First-principles data

| crystal | space group | functional | remark | energy of mixing ΔE$_{mix}$ (reference states: Ca$_3$MoO$_6$ and Ca$_3$WO$_6$, both in space group R$\bar{3}$) [meV/atom] |
|---|---|---|---|---|
| Ca6MoWO12 | R-3 | LDA | doubtful: it includes the strain energy of another functional's geometry | 1.230 |